Simulation summary

At the SevenNet-l3i5 (machine-learned potential) level, RuNiAl₂ (space group P4/mmm) shows a volume of 13.1 Å³ per atom.